First-principles data

5-layer stack of MoS2 in AbA BcB AbA BaB CbC stacking, sites lettered from the bottom, anions in capitals; r2SCAN+rVV10 (remark: not checked against measurements); atom-averaged electrostatic potential of layer 2 minus that of layer 1 (counting from the bottom) -45.9 mV; interlayer electron transfer from layer 1 up to layer 2 1.70 ×10¹² cm⁻²; atom-averaged electrostatic potential of layer 3 minus that of layer 2 (counting from the bottom) 54.5 mV; interlayer electron transfer from layer 2 up to layer 3 -1.78 ×10¹² cm⁻²; atom-averaged electrostatic potential of layer 4 minus that of layer 3 (counting from the bottom) 0.7 mV; interlayer electron transfer from layer 3 up to layer 4 0.05 ×10¹² cm⁻²
4-layer stack of BN in Ab Bc Ab Ba stacking, sites lettered from the bottom, anions in capitals; HSE06 on r2SCAN+rVV10 geometries (remark: not checked against measurements); atom-averaged electrostatic potential of layer 2 minus that of layer 1 (counting from the bottom) 130.2 mV; atom-averaged electrostatic potential of layer 3 minus that of layer 2 (counting from the bottom) -111.4 mV; atom-averaged electrostatic potential of layer 4 minus that of layer 3 (counting from the bottom) -23.3 mV
4L-WS₂ in the AbA-BcB-AbA-BcB configuration, sites lettered from the bottom, anions in capitals; LDA (remark: not checked against measurements); atom-averaged electrostatic potential of layer 2 minus that of layer 1 (counting from the bottom) -65.5 mV; atom-averaged electrostatic potential of layer 3 minus that of layer 2 (counting from the bottom) 77.0 mV; atom-averaged electrostatic potential of layer 4 minus that of layer 3 (counting from the bottom) -90.5 mV
4-monolayer-thick WSe₂ film stacked as AbA BaB AbA BaB, sites lettered from the bottom, anions in capitals; rev-vdW-DF2 with spin-orbit coupling (remark: not checked against measurements); atom-averaged electrostatic potential of layer 2 minus that of layer 1 (counting from the bottom) 9.3 mV; atom-averaged electrostatic potential of layer 3 minus that of layer 2 (counting from the bottom) 0.0 mV; atom-averaged electrostatic potential of layer 4 minus that of layer 3 (counting from the bottom) -9.3 mV